First-principles data

r2SCAN+U shifted to the HSE06 gap gives Br8CeInSn2 [P2/m, no. 10] a calculated onset above band gap of 1.24 eV, an onset of direct absorption at 10 per μm of 4.33 eV, a direct absorption at 589 nm of 0.00 per μm and an efficiency of an ideal solar cell 0.5 μm thick by direct absorption of 0.9 %.